RPBE energies in a Boltzmann average over cells with 0 to 3 CO run on Ag3Pd/Pt/Os(0001), 0 °C finished: CO surface coverage = 0.25 ML
RPBE energies in a Boltzmann average over cells with 0 to 3 CO run on Ag3Pd/Ag(111) at −1% strain, 30 °C finished: CO surface coverage = 0.25 ML
RPBE energies in a Boltzmann average over cells with 0 to 3 CO run on Pt/Ir(111) surface (T = 150 °C) finished: CO surface coverage = 0.089 ML
RPBE energies in a Boltzmann average over cells with 0 to 3 CO run on −2% strained Ir(111) at 300 °C finished: CO surface coverage = 0.25 ML
RPBE energies in a Boltzmann average over cells with 0 to 3 CO run on Pt3Sn/Ru(0001) at +1% strain, 150 °C finished: CO surface coverage = 0.00 ML
RPBE energies in a Boltzmann average over cells with 0 to 3 CO run on Pt/Co/Ru(0001), 150 °C finished: CO surface coverage = 0.00 ML